uncovered (0001) face of ruthenium, surface Ru atom (bonded to H and 9 Ru; level with the adsorbate-free surface's top heavy atom; one of 3 alike) beside the adsorbed product of the step aniline → NHPh* + H* (aniline dissociates at a bond to H), θ = 0.99 nm⁻² by r2SCAN on r2SCAN+rVV10 geometries (remark: the product may have lower forms) -> Bader charge of Ru (ground state) 0.02 e, Bader charge of Ru (with the core hole, counting its charge) -0.27 e, range of the initial-state Ru 3d5/2 shifts over the like atoms (highest less lowest) 0.09 eV